InS in Pnnm, Ni substituting for S, 1 in 16 | GGA-PBEsol (remark: doubtful: it relaxed to a cell whose proportions differ from the given one's by over 8%) | substitution energy 2.49 eV
K2LiGaAs2 in Cmce, Pb substituting for Ga, 1 in 4 | HSE06 (remark: doubtful: it includes the strain energy of another functional's geometry) | substitution energy 1.61 eV
thortveitite-type scandium digermanate, Se-on-Ge substitution (Se$_{Ge}$), 1-in-8 replacement | LDA (remark: doubtful: it includes the strain energy of another functional's geometry) | substitution energy 3.88 eV
A15 Nb3Pt in Pm-3n, Rh substituting for Pt, 1 in 8 | PET-OMat-S (machine-learned potential) | substitution energy 0.56 eV